When Ta3Te2Se4 (P-6m2) is calculated with hybrid DFT (HSE06), the sizes of the largest moments within atomic spheres (Ta) is 0.45 μB.